Computed values

| formula | space group | method | surface energy σ [J m⁻²] |
|---|---|---|---|
| PSe$_{2}$Ti$_{2}$ (0001) surface | P-3m1 | r2SCAN | 0.05 |